First-principles data

Within DFT-PBEsol, Sn2CdMgF12 (I4/mmm, No. 139) (remark: doubtful: the cell and its end members may not have kept one structure) is found to have a mixing enthalpy with respect to P4/mmm MgSnF6 and P4/mmm CdSnF6 of -4.301 meV atom⁻¹.